Computed values

compound, symmetry, system, method, remark, result
lithium tantalum oxide (LiTaO3), #161, "LiNbO3-type structure, in hydrostatic tension", r²SCAN, -, hydrostatic tensile stress (at 6% mean linear strain) 10.5 GPa; hydrostatic tensile stress (at 8% mean linear strain) 10.2 GPa
cobalt silicide (CoSi2), #225, "fluorite-type structure, in hydrostatic tension", r²SCAN, -, hydrostatic tensile stress (at 12% mean linear strain) 28.6 GPa; hydrostatic tensile stress (at 14% mean linear strain) 29.0 GPa; hydrostatic tensile stress (at 16% mean linear strain) 28.9 GPa; hydrostatic tensile stress (at 18% mean linear strain) 28.4 GPa
TiN, Fm-3m, in hydrostatic tension, r²SCAN, "run without spin, though a magnetic state lies lower at the highest stress", hydrostatic tensile stress (at 0.8% mean linear strain) 6.74 GPa; hydrostatic tensile stress (at 2% mean linear strain) 15.5 GPa; hydrostatic tensile stress (at 4% mean linear strain) 27.1 GPa